Simulation summary

crystal; space group; functional; volume [Å³/atom]
Rb2InScS4 (rubidium indium scandium sulfide); P-3m1; LAK; 25